First-principles data

Ti8Nb6Al (R-3, No. 148) / r2SCAN (remark: metallic, and in good metals electrons carry most of the heat) / B/G 3.51 / P-wave velocity VP 5.29 km s⁻¹ / shear wave velocity 2.40 km s⁻¹ / mean sound velocity vm 2.71 km s⁻¹ / ΘD 311 K / minimum lattice thermal conductivity κ_min 0.83 W/m-K